Computed values

[rev-vdW-DF2] hydroxylated α-cristobalite SiO2(101) (single silanols, 4.9 OH/nm²), band of the Si-Cl stretch of Cl bonded to Si (mixed with the skeletal bend at Si bonded to two C, Cl and O; one mode per cell) at the reacting site after the step O-H* + SiMe3Cl → O-SiMe2Cl* + CH4, A_cell = 1.6 nm² (remark: the product may have lower forms): mean length of the stretching bonds = 2.127 Å
[r²SCAN+rVV10] H-terminated Si(110) (apart from the reaction site), band of the Si-H stretch of SiH2 bonded to C and Si (2 modes per cell) at the reacting site after the step SiH3CH3(g) → SiH2CH3* + H* (at two bonded surface atoms (bare Si and bare Si)), A_cell = 1.3 nm² (remark: the product may have lower forms): mean length of the stretching bonds = 1.486 Å, Cartesian force constant between the bond's two atoms (along the bond) = 16.4 eV/Å²